{"formula": "otherwise bare InAs(110)", "case": "reaction SiH3* → SiH2* + H* (decomposition of an adsorbed fragment; the group's H moves to a surface In atom that is two bonds from its site, and its Si atom bonds to a surface As atom that is bonded to its site) at two bonded surface atoms (In-SiH3 and As-H), 1.57 nm² slab cell", "xc": "transition-state theory on RPBE//r2SCAN+rVV10", "remark": "r2SCAN+rVV10 missed its lab check on barriers", "log10 k (k in s⁻¹) at 400 °C": -0.2, "log10 k (k in s⁻¹) at 550 °C": 2.0, "log10 k (k in s⁻¹) at 700 °C": 3.5}
{"formula": "α-cristobalite SiO2(101) with 4.9 ≡Si-OH per nm² (one OH per surface Si bearing it)", "case": "etch step (*O)3SiF + HF(g) + NH3(g) → (*O)2SiF2 + *OH + NH3(g) (HF breaking the Si-O back bond, with NH3 as the proton's relay), lateral cell area of 1.63 nm²", "xc": "transition-state theory on RPBE//r2SCAN+rVV10", "remark": "r2SCAN+rVV10 missed its lab check on barriers", "log10 of the rate constant (s⁻¹) from the adsorbed state at 25 °C": -11.3, "log10 of the rate constant (s⁻¹) from the adsorbed state at 250 °C": -1.0, "log10 of the rate constant (s⁻¹) from the adsorbed state at 600 °C": 4.5}
{"formula": "TiN(111) with a complete O monolayer in place of the next N and H on 33% of the O sites", "case": "reaction O-H* + ZnEt2 → O-ZnEt* + C2H6 (first ligand exchange), 0.93 nm² slab cell", "xc": "transition-state theory on rev-vdW-DF2//r2SCAN+rVV10", "remark": "r2SCAN+rVV10 missed its lab check on barriers", "log10 of the rate constant in s⁻¹ from the adsorbed state at 100 °C": 11.8, "log10 of the rate constant in s⁻¹ from the adsorbed state at 200 °C": 12.0, "log10 of the rate constant in s⁻¹ from the adsorbed state at 300 °C": 12.1, "log10 of the rate constant in s⁻¹ from the adsorbed state at 400 °C": 12.1}
{"formula": "Ta(110) with 0.8×10¹⁴ F/cm² on its terrace", "case": "etch step *TaF3 + *F → TaF4(g) (the Ta is an adatom, and takes F from the terrace), lateral cell area of 1.23 nm²", "xc": "transition-state theory on RPBE//r2SCAN+rVV10", "remark": "not checked against measurements; a higher saddle may lie on the way; its electronic state is in doubt; the products lie above the transition state", "log10 k for crossing the barrier at 25 °C (k in s⁻¹)": 4.4, "log10 k for crossing the barrier at 250 °C (k in s⁻¹)": 7.9, "log10 k for crossing the barrier at 600 °C (k in s⁻¹)": 9.8}
{"formula": "H/Ge(100)-(2×1) with H-Ge-Ge-H dimers", "case": "etch step (*Ge)2(*GeH)GeH + HF(g) → (*Ge)2GeHF + *GeH2 (HF breaking the Ge-Ge dimer bond), periodic slab with a lateral area of 1.28 nm²", "xc": "transition-state theory on HSE06-D3(BJ)//r2SCAN+rVV10", "remark": "r2SCAN+rVV10 missed its lab check on barriers", "log10 of the rate constant in s⁻¹ for reaction from the adsorbed state at 25 °C": -12.3, "log10 of the rate constant in s⁻¹ for reaction from the adsorbed state at 250 °C": -1.8}
{"formula": "clean Si(111)-2×2 with adatoms", "case": "reaction GeH3SiH3(g) → GeH2SiH3* + H* (dissociative adsorption; GeH2SiH3 goes to the Si adatom and H to the Si rest atom) at an adatom and the nearest rest atom (bare Si and bare Si), 1.54 nm² cell", "xc": "transition-state theory on r2SCAN+rVV10", "remark": "this method missed its lab check on barriers", "log10 of the rate constant in s⁻¹ from the adsorbed state at 800 °C": 11.1, "log10 of the rate constant in s⁻¹ from the adsorbed state at 1000 °C": 11.3}
{"formula": "Ru(10-10) with 9.8×10¹⁴ F/cm² on its terrace", "case": "etch step *RuO2 + *F → RuO2F(g) (the Ru is an adatom, and takes F from the terrace), lateral cell area of 0.92 nm²", "xc": "transition-state theory on rev-vdW-DF2//r2SCAN+rVV10", "remark": "not checked against measurements; its electronic state is in doubt; r2SCAN+rVV10's magnetism here may be an artefact; the products lie above the transition state", "log10 k for crossing the barrier at 25 °C (k in s⁻¹)": 11.6, "log10 k for crossing the barrier at 250 °C (k in s⁻¹)": 12.1, "log10 k for crossing the barrier at 600 °C (k in s⁻¹)": 12.3}
{"formula": "β-Si3N4(10-10) with 4.5 NH2 and 4.5 NH per nm²", "case": "etch step (*N)3SiF + HCl(g) → (*N)2SiClF + *NH (HCl breaking the Si-N back bond), 1.32 nm² cell", "xc": "transition-state theory on rev-vdW-DF2//r2SCAN+rVV10", "remark": "r2SCAN+rVV10 missed its lab check on barriers; a higher saddle may lie on the way; a proton is already shared or passed in the adsorbed state", "log10 of the rate constant in s⁻¹ for reaction from the adsorbed state at 25 °C": -21.9, "log10 of the rate constant in s⁻¹ for reaction from the adsorbed state at 250 °C": -7.1, "log10 of the rate constant in s⁻¹ for reaction from the adsorbed state at 600 °C": 0.8}
{"formula": "hydroxylated α-Al2O3(0001) with 15.3 bridging OH/nm²", "case": "reaction O-Al(OiPr)2* + H2O → O-Al(OH)(OiPr)* + iPrOH (co-reactant's ligand exchange; following O-H* + Al(OiPr)3 → O-Al(OiPr)2* + iPrOH; the grafted Al is bonded to one O and two OH of the surface), 1.37 nm² slab cell", "xc": "transition-state theory on rev-vdW-DF2//r2SCAN+rVV10", "remark": "r2SCAN+rVV10 missed its lab check on barriers; the products lie above the transition state", "log10 of the rate constant in s⁻¹ from the adsorbed state at 400 °C": 10.6}
{"formula": "Si(001)-2×1 topped by a layer of Ge and otherwise clean", "case": "reaction CH2* → CH* + H* (decomposition of an adsorbed fragment; the group's H moves to a surface Ge atom that is two bonds from its site) bridging the two atoms of one dimer (Ge and Ge), periodic cell with a 2.36 nm² cross section", "xc": "transition-state theory on HSE06-D3(BJ)//r2SCAN+rVV10", "remark": "r2SCAN+rVV10 missed its lab check on barriers", "log₁₀ k at 400 °C (barrier crossing, k in s⁻¹)": -6.9, "log₁₀ k at 600 °C (barrier crossing, k in s⁻¹)": -2.2, "log₁₀ k at 800 °C (barrier crossing, k in s⁻¹)": 0.7, "log₁₀ k at 1000 °C (barrier crossing, k in s⁻¹)": 2.7}
{"formula": "non-crystalline InGaZnO4 with 6.9 surface OH per nm²", "case": "reaction O-SiHCl2* + H2O → O-SiHCl(OH)* + HCl (co-reactant's ligand exchange; following O-H* + SiHCl3 → O-SiHCl2* + HCl; the grafted Si is bonded to one O of the surface), 1.16 nm² slab cell", "xc": "transition-state theory on ωB97M-V//r2SCAN+rVV10", "remark": "r2SCAN+rVV10 missed its lab check on barriers; a higher saddle may lie on the way; a lower path may exist; one patch of a glass that a learned potential made", "log10 of the rate constant in s⁻¹ from the adsorbed state at 300 °C": 2.6, "log10 of the rate constant in s⁻¹ from the adsorbed state at 400 °C": 4.0}
{"formula": "Re(0001) with 1.0×10¹⁴ O/cm² on its terrace", "case": "etch step *Re + *O → ReO(g) (the Re is an adatom, and takes O from the terrace), lateral cell area of 1.05 nm²", "xc": "transition-state theory on r2SCAN+rVV10", "remark": "not checked against measurements; the products lie above the transition state", "log10 k for crossing the barrier at 25 °C (k in s⁻¹)": -14.2, "log10 k for crossing the barrier at 250 °C (k in s⁻¹)": -2.3, "log10 k for crossing the barrier at 600 °C (k in s⁻¹)": 4.1}
{"formula": "clean Co(0001)", "case": "reaction SiH2Cl* → SiH2* + Cl* (further dissociation; following SiH2Cl2 → SiH2Cl* + Cl*; the grafted Si is bonded to three Co of the surface), 0.84 nm² slab cell", "xc": "transition-state theory on RPBE//r2SCAN+rVV10", "remark": "not checked against measurements", "log10 k (k in s⁻¹) at 100 °C": 7.6, "log10 k (k in s⁻¹) at 200 °C": 8.7, "log10 k (k in s⁻¹) at 300 °C": 9.4, "log10 k (k in s⁻¹) at 400 °C": 9.9}
{"formula": "clean GaN(0001) with N adatoms, strained by −3.0% in its plane", "case": "reaction 2 N (adatoms) → N2(g) (desorption of a group V dimer) at two adatoms in neighbouring hollows (bare N and bare N), not counting the cost of moving one adatom there from the 2×2 pattern, 0.99 nm² cell", "xc": "transition-state theory on HSE06-D3(BJ)//r2SCAN+rVV10", "remark": "not checked against measurements; a spin crossing wasn't calculated; its electronic state is in doubt; the forward barrier counts from a state in which a bond has already changed", "log10 of the rate coefficient in s⁻¹ for the barrier crossing out of an intermediate at 700 °C": -2.7, "log10 of the rate coefficient in s⁻¹ for the barrier crossing out of an intermediate at 900 °C": 0.2, "log10 of the rate coefficient in s⁻¹ for the barrier crossing out of an intermediate at 1100 °C": 2.2}
{"formula": "hydroxylated β-Ga2O3(010), with 5.8 terminal OH and 5.8 bridging OH per nm²", "case": "reaction O-H* + Ti(OiPr)4 → O-Ti(OiPr)3* + iPrOH (first ligand exchange), 1.37 nm² cell", "xc": "transition-state theory on r2SCAN+rVV10", "remark": "this method missed its lab check on barriers; crowded by its periodic images; the products lie above the transition state", "log10 of the rate constant in s⁻¹ from the adsorbed state at 100 °C": 11.7, "log10 of the rate constant in s⁻¹ from the adsorbed state at 200 °C": 12.0, "log10 of the rate constant in s⁻¹ from the adsorbed state at 300 °C": 12.1, "log10 of the rate constant in s⁻¹ from the adsorbed state at 400 °C": 12.2}
{"formula": "clean Cu(111)", "case": "reaction N2H4 → NH2* + NH2* (dissociative adsorption), 0.88 nm² slab cell", "xc": "transition-state theory on r2SCAN+rVV10", "remark": "this method missed its lab check on barriers", "log10 of the rate constant in s⁻¹ from the adsorbed state at 400 °C": 7.9}
{"formula": "clean Al(111)", "case": "reaction C5H5* + H* → CpH (ligand's removal by adsorbed hydrogen; following CpH → C5H5* + H*), 1.10 nm² slab cell", "xc": "transition-state theory on rev-vdW-DF2//r2SCAN+rVV10", "remark": "not checked against measurements", "log10 k (k in s⁻¹) at 100 °C": 4.1, "log10 k (k in s⁻¹) at 200 °C": 5.9, "log10 k (k in s⁻¹) at 300 °C": 7.0, "log10 k (k in s⁻¹) at 400 °C": 7.9}
{"formula": "clean cation-polar (A) InP(111)-2×2 surface", "case": "reaction PH2C(CH3)3(g) → PHC(CH3)3* + H* (dissociative adsorption; PHC(CH3)3 goes to the In atom and H to the P atom) at two bonded surface atoms (bare In and bare P), 1.80 nm² slab cell", "xc": "transition-state theory on ωB97M-V//r2SCAN+rVV10", "remark": "r2SCAN+rVV10 missed its lab check on barriers", "log10 of the rate constant in s⁻¹ from the adsorbed state at 400 °C": 2.7, "log10 of the rate constant in s⁻¹ from the adsorbed state at 550 °C": 4.5, "log10 of the rate constant in s⁻¹ from the adsorbed state at 700 °C": 5.8}
{"formula": "otherwise bare GaSb(110)", "case": "reaction Cl* + H* → HCl(g) (recombinative desorption) at two top atoms that face each other across a trough (Ga-Cl and Sb-H), 1.58 nm² slab cell", "xc": "transition-state theory on RPBE//r2SCAN+rVV10", "remark": "r2SCAN+rVV10 missed its lab check on barriers", "log10 k (k in s⁻¹) at 400 °C": 9.5, "log10 k (k in s⁻¹) at 550 °C": 10.1, "log10 k (k in s⁻¹) at 700 °C": 10.5}
{"formula": "bare RuO2(110) surface", "case": "reaction NH3 → NH2* + H* (dissociative adsorption), 1.18 nm² slab cell", "xc": "transition-state theory on rev-vdW-DF2//r2SCAN+rVV10", "remark": "r2SCAN+rVV10 missed its lab check on barriers; its electronic state is in doubt; r2SCAN+rVV10's magnetism here may be an artefact", "log10 of the rate constant in s⁻¹ from the adsorbed state at 100 °C": 6.7, "log10 of the rate constant in s⁻¹ from the adsorbed state at 200 °C": 7.8, "log10 of the rate constant in s⁻¹ from the adsorbed state at 300 °C": 8.6, "log10 of the rate constant in s⁻¹ from the adsorbed state at 400 °C": 9.2}
{"formula": "H-terminated AlN(0001) apart from the reaction site", "case": "reaction Ga(C2H5)3(g) + NH2* → NH(Ga(C2H5)2)* + C2H6(g) (exchange with a surface group; the two bonds swap partners) at a surface Al atom, H coverage of 3/4 monolayer, adjacent Al-H group, surface supercell of 1.00 nm²", "xc": "transition-state theory on RPBE//r2SCAN+rVV10", "remark": "not checked against measurements; a higher saddle may lie on the way; a lower path may exist; the saddle covers only a later part of the step; the saddle may be that of another motion; the surface rearranged as it relaxed", "log10 of the rate coefficient in s⁻¹ for the barrier crossing out of an intermediate at 1100 °C": 9.2, "log10 of the rate coefficient in s⁻¹ for the barrier crossing out of an intermediate at 1350 °C": 9.9, "log10 of the rate coefficient in s⁻¹ for the barrier crossing out of an intermediate at 1600 °C": 10.3}
{"formula": "hexagonal La2O3(0001) surface, bare", "case": "etch step *OH + *OH → *O + H2O(g) (H2O forming from OH and a neighbouring OH; once the site has reacted with 2 HBr), periodic slab with a lateral area of 1.20 nm²", "xc": "transition-state theory on r2SCAN+rVV10", "remark": "not checked against measurements; the initial surface may have a lower form; the products lie above the transition state", "log₁₀ k at 25 °C (barrier crossing, k in s⁻¹)": -5.7, "log₁₀ k at 250 °C (barrier crossing, k in s⁻¹)": 2.1, "log₁₀ k at 600 °C (barrier crossing, k in s⁻¹)": 6.2}
{"formula": "bare bixbyite Y2O3(111)", "case": "ligand transfer O* + SiF4 → O-SiF3* + F*, which hands F to a top Y atom (originally bonded to 5 O), 1.94 nm² cell", "xc": "transition-state theory on HSE06-D3(BJ)//r2SCAN+rVV10", "remark": "not checked against measurements; the barrier may be largely the molecule's release from another site; the ligand ends on another atom", "log10 of the rate constant (s⁻¹) from the adsorbed state at 150 °C": 9.5, "log10 of the rate constant (s⁻¹) from the adsorbed state at 250 °C": 10.3, "log10 of the rate constant (s⁻¹) from the adsorbed state at 350 °C": 10.8}
{"formula": "hydroxylated monoclinic ZrO2(-111), with 4.5 bridging OH per nm²", "case": "reaction O-Ti(OiPr)3* + H2O → O-Ti(OH)(OiPr)2* + iPrOH (co-reactant's ligand exchange; following O-H* + Ti(OiPr)4 → O-Ti(OiPr)3* + iPrOH; the grafted Ti is bonded to two O of the surface), 1.33 nm² cell", "xc": "transition-state theory on HSE06-D3(BJ)//r2SCAN+rVV10", "remark": "r2SCAN+rVV10 missed its lab check on barriers; the products lie above the transition state", "log10 of the rate constant (s⁻¹) for reaction from the adsorbed state at 300 °C": 5.1, "log10 of the rate constant (s⁻¹) for reaction from the adsorbed state at 400 °C": 6.1}